{"compound": "Mg4Zn4S7Se", "space_group": "P3m1, No. 156", "method": "TASK", "electron effective mass m* [m₀]": 0.28}
{"compound": "La2CCl2", "space_group": "P-3m1, No. 164", "method": "HSE06+D3(BJ)", "electron effective mass m* [m₀]": 0.51}
{"compound": "LiScRhSb", "space_group": "F-43m, No. 216", "method": "BLYP", "electron effective mass m* [m₀]": 0.42}
{"compound": "C3H5N9", "space_group": "P-1, No. 2", "system": "+2% (001) biaxial strain", "method": "r2SCAN+D3(BJ)", "electron effective mass m* [m₀]": 2.42}
{"compound": "Bi2Si2O7", "space_group": "C2/m", "system": "-0.5% biaxial strain in the (001) plane", "method": "r2SCAN", "electron effective mass m* [m₀]": 0.70}
{"compound": "N3I", "space_group": "Cmc21, No. 36", "system": "pressure: 4 GPa", "method": "LDA", "electron effective mass m* [m₀]": 2.10}
{"compound": "Ruddlesden–Popper Sr3Ti2O7", "space_group": "I4/mmm", "method": "r2SCAN", "electron effective mass m* [m₀]": 0.64}
{"compound": "Rb2PdH6", "space_group": "Fm-3m, No. 225", "system": "+1% (001) biaxial strain", "method": "MGGAC", "remark": "doubtful", "electron effective mass m* [m₀]": 0.72}
{"compound": "IrSbP", "space_group": "P21/c, No. 14", "system": "(001) plane strained biaxially by +1.6%, remaining dimensions unchanged", "method": "r2SCAN", "electron effective mass m* [m₀]": 0.46}
{"compound": "SiH3BrClF", "space_group": "Pnma, No. 62", "method": "rVV10", "electron effective mass m* [m₀]": 3.87}
{"compound": "CO", "space_group": "Pnma", "method": "rev-vdW-DF2", "electron effective mass m* [m₀]": 1.51}
{"compound": "C8H9FN2O3", "space_group": "P-1, No. 2", "method": "rVV10", "remark": "doubtful", "electron effective mass m* [m₀]": 3.89}
{"compound": "Cs2PtCl4IBr", "space_group": "I4mm, No. 107", "method": "BEEF-vdW", "electron effective mass m* [m₀]": 0.57}
{"compound": "Ba2MoO5", "space_group": "I4mm, No. 107", "method": "HSE06", "electron effective mass m* [m₀]": 3.11}
{"compound": "Ca4PS2Cl", "space_group": "I4/mmm, No. 139", "method": "PBEsol", "remark": "doubtful", "electron effective mass m* [m₀]": 0.41}
{"compound": "AlSiO3", "space_group": "P-31m, No. 162", "system": "+0.5% (0001) biaxial strain", "method": "r2SCAN-L", "remark": "doubtful", "electron effective mass m* [m₀]": 1.23}
{"compound": "C30H36Br2N2O4", "space_group": "P-1, No. 2", "system": "pressure: 1.5 GPa", "method": "optB88-vdW", "electron effective mass m* [m₀]": 3.24}
{"compound": "C6H18BGaO", "space_group": "P21/c, No. 14", "method": "r2SCAN+D3(BJ)-ATM", "remark": "doubtful: the cell isn't fully relaxed", "electron effective mass m* [m₀]": 0.87}
{"compound": "CTe2", "space_group": "P42/mnm, No. 136", "method": "rVV10", "electron effective mass m* [m₀]": 0.55}
{"compound": "Ge2SeTe", "system": "sheet, +3% uniaxial strain along a shortest lattice vector", "method": "HSE12s", "electron effective mass m* [m₀]": 0.10}
{"compound": "OsO4", "space_group": "I-42m, No. 121", "system": "pressure: 4 GPa", "method": "r2SCAN+D3(BJ)", "electron effective mass m* [m₀]": 1.65}
{"compound": "CaCd2S3", "space_group": "C2/m, No. 12", "method": "WC", "electron effective mass m* [m₀]": 0.42}
{"compound": "TaIrCuIn", "space_group": "F-43m, No. 216", "method": "PBEsol", "remark": "doubtful: the gap is so narrow that the bands may be inverted", "electron effective mass m* [m₀]": 1.19}
{"compound": "Ca2GaTaO6", "space_group": "I4/m", "method": "WC", "remark": "doubtful", "electron effective mass m* [m₀]": 0.81}
{"compound": "alpha-AgSbS2", "space_group": "C2/c", "system": "-1.2% biaxial strain in the (100) plane", "method": "r2SCAN", "electron effective mass m* [m₀]": 0.58}
{"compound": "O1-NiO2", "space_group": "P-3m1", "system": "-0.8% uniaxial strain along [1-100]", "method": "r2SCAN+D3(BJ)", "remark": "doubtful", "electron effective mass m* [m₀]": 0.84}
{"compound": "Pb3MgS4", "space_group": "P4/mmm", "method": "optB86b-vdW", "electron effective mass m* [m₀]": 0.15}
{"compound": "C2H5F6N2As", "space_group": "P21/c, No. 14", "method": "rVV10", "electron effective mass m* [m₀]": 1.45}
{"compound": "zinc-blende BeS", "system": "+1.5% (111) biaxial strain", "method": "optPBE-vdW", "electron effective mass m* [m₀]": 0.39}
{"compound": "Cs2InF5", "space_group": "P4/mmm, No. 123", "method": "GAM", "electron effective mass m* [m₀]": 0.61}
{"compound": "InAlO3", "space_group": "R3c, No. 161", "system": "-1% (0001) biaxial strain", "method": "r2SCAN", "electron effective mass m* [m₀]": 0.32}
{"compound": "Mg2CdHgTe4", "space_group": "I-4, No. 82", "system": "+1.5% (001) biaxial strain", "method": "GLLB-SC", "electron effective mass m* [m₀]": 0.16}